First-principles data

Q: What does r2SCAN with HSE06 band edges give for a Ba-for-Al substitution in ordered Ga0.75Al0.25P [P-43m, No. 215] (alloy with ordered site occupancies) (remark: a further charge may be stable; this method missed its lab check)?
A: The highest stable charge is 1 e and the lowest stable charge is -1 e.